Simulation summary

With HSE, we obtain for TiVRu2Si4 (P4/mmm) (on the lattice of TiVNi2Si4) a calculated E_gap of 0.0 eV. With PET-OMAD-S (machine-learned potential), we obtain for KRhSe2 (R3m) (+1.5% biaxial strain in the (0001) plane) a lowest ω_opt(Γ) (< 0 if imaginary) of 99.21 cm^-1.